1. orthorhombic TiNb2Mo3 [Cmm2, #35]: DFT-PBEsol (remark: without LO-TO splitting) highest zone-center phonon frequency 255 cm-1
2. RaPtBr5Cl [Cm]: DFT (r2SCAN) hole mass (harmonic mean over directions) 1.457 m_e, energy of mixing from RaPtCl6 and RaPtBr6 in the R-3m structure 3.118 meV/atom
3. tetragonal BaZnSe2 [P4_2/m, #84], substitutional antimony impurity at the zinc site, 1 in 8: hybrid DFT (HSE06) calculated widest gap near the Fermi level 1.018 eV, calculated gap between filled and empty levels 1.018 eV, net spin moment of the cell 1 μB, largest spin moment on one atom 0.210 μB
4. orthorhombic BaAu2VSe4 [I222, #23], (001) facet, 8.3 Å film: BEEF-vdW work function 5.1 eV
5. ζ-Cu10Sn3 [P6_3/m, #176], substitutional silver impurity at the copper site (site 1 of 4), 1 in 20: DFT (r2SCAN) density of states within about 0.4 eV of the Fermi level 0.214 states/eV per atom
6. fluorite americium dioxide, substitutional nitrogen impurity at the oxygen site, 1 in 16: PBEsol+SOC (remark: doubtful) density of states within about 0.4 eV of the Fermi level 0.881 states/eV per atom
7. tetragonal Cu2P [P4/nmm, #129], (100) facet, 10.9 Å film: mBEEF (remark: doubtful: it includes the strain energy of another functional's geometry) surface energy 0.6 J/m2
8. monoclinic TaSn2S4Se2 [C2/m, #12], neutral selenium self-interstitial, 27-atom cell: rVV10 density of states within about 0.4 eV of the Fermi level 0.274 states/eV per atom
9. AgZn2GaS4, (100) film, about 11 Å thick ({110} on the underlying tetragonal axes), with Se for the outermost S: HISS+SOC electron affinity 4.1 eV
10. CdHgTe2, substitutional copper impurity at the mercury site in a sheet, 1 in 8: hybrid DFT (HSE06) calculated widest gap near the Fermi level 1.361 eV, calculated gap between filled and empty levels 0.000 eV
11. tetragonal La2Ni3AgSi4 [P-4m2, #115], neutral silver self-interstitial, 30-atom cell: DFT-PBEsol density of states within about 0.4 eV of the Fermi level 0.452 states/eV per atom
12. orthorhombic Lu2ZrO5 [Cmcm, #63], (001) facet, 10.7 Å film: r2SCAN+D3(BJ) electron affinity 1.1 eV